DD-r2SCAN + one-dimensional multiphonon theory with HSE06 coupling gives a zinc-on-tin substitution (ZnSn) in rutile stannic oxide (net spin 2 μB at charge 0 and 1 μB at charge -1) (remark: the same atoms are lower as another defect; the carrier changes its orbital on the way; from an extrapolated curve; near or past the s-wave limit, so it only shows fast capture; such values missed their lab check badly, and real capture can be far faster) a direct multiphonon-emission cross section for valence-band hole capture at 300 K, q = -1 of 1.4e-13 cm².
HSE06 on r2SCAN geometries gives an In atom (neighbours O at 2.07, 2.11, 2.20, 2.23 and 2.36 Å; H at 1.79 Å; nearest metal Ga at 2.92 Å; 1.79 Å from the defect) at interstitial H (charge -1; as H on metal; nearest metals In at 1.8 Å, Ga at 2.0 Å, Zn at 2.0 Å, Ga at 2.8 Å and Ga at 3.1 Å) in amorphous In-Ga-Zn-O (In:Ga:Zn = 3:2:1) (remark: such values missed their lab check, which had only other elements; a learned potential made the glass; usually not the lowest form at this charge; the sign means little, as η is near 1) a C_Q(¹¹⁵In) of -251 MHz and a quadrupole asymmetry parameter η of 0.98.